With DFT (r2SCAN), we obtain for monoclinic Br2C2N2S in P21/m a net moment of 0.00 μB/atom.

Calculations on tetragonal F8IrPd in P4212 with DFT-PBE yield a net moment of 0.01 μB/atom.

Calculations on orthorhombic ordered Ac2Te2.5S0.5 in Pmc21 with r2SCAN+rVV10 yield a net moment of 0.00 μB/atom.

With r2SCAN+D3, we obtain for monoclinic As5ITe7 in Cm a net moment of 0.00 μB/atom.

Calculations on rhombohedral BiNi3S2Sn in R-3m with DFT (r2SCAN) yield a net moment of 0.00 μB/atom.

Calculations on Ba2MnTiO6 in R3m with DFT (r2SCAN) yield a net moment of 0.00 μB/atom.

With r2SCANh, we obtain for tetragonal Li2O2Zn in P42/nmc a net moment of 0.00 μB/atom.

Calculations on trigonal Mn3Nb6O11 in P-3m1 with DFT-PBE yield a net moment of 0.25 μB/atom.

With DFT (r2SCAN), we obtain for tetragonal F8GdNaPd2 in I422 (remark: the magnetic order is undecided) a net moment of 0.58 μB/atom.

Calculations on tetragonal AsFeTl in P4/mmm with DFT (r2SCAN) yield a net moment of 0.00 μB/atom.

With DFT (r2SCAN), we obtain for trigonal As2CaCu2Mg in P-3m1 a net moment of 0.00 μB/atom.

Calculations on orthorhombic CsSe6U2 in Immm with r2SCAN+rVV10 (remark: the magnetic order is undecided) yield a net moment of 0.42 μB/atom.

Calculations on tetragonal NbO6Ru2 in P42/mnm with DFT (r2SCAN) yield a net moment of 0.00 μB/atom.

With DFT (r2SCAN), we obtain for monoclinic MnNaS6V2 in C2/m a net moment of 0.00 μB/atom.

With r2SCAN+rVV10, we obtain for monoclinic In(OH)2F·H2O in Pc a net moment of 0.00 μB/atom.

With DFT (r2SCAN), we obtain for rhombohedral CdFeO3 in R3 a net moment of 0.20 μB/atom.